Computed values

r2SCAN+rVV10 predicts that As4 S3 Se2 (space group C2/c) (remark: elastically unstable) has an elastic constant (C11) of 64.3 GPa, an elastic constant (C12) of 1.0 GPa, an elastic constant (C13) of 10.5 GPa, an elastic constant (C22) of 37.0 GPa, an elastic constant (C23) of 9.4 GPa and an elastic constant (C33) of 35.3 GPa.